DFT results

- interstitial O in a stack of monoclinic HfO2(001) between TiN(111) electrodes, 3.5 Å inside the electrode from interface 1, 6.3×10¹³ per cm²: LAK (remark: one site in one model; the defect moves or rebonds away from this site; only metastable here; only its sign was checked against measurements) shift of the electron barrier (positive if the effective work function rises) 0.01 eV
- interstitial C in a stack of orthorhombic Hf0.5Zr0.5O2 between TiN(111) electrodes with 5.6 more O per nm², distance to the outermost electrode plane 1.4 Å, interface 1, sheet density 6.3×10¹³ cm⁻²: r²SCAN (remark: one site in one model; the defect moves or rebonds away from this site; the oxide holds a little charge at the Fermi level; only its sign was checked against measurements) shift of the electron barrier (positive if the effective work function rises) 0.15 eV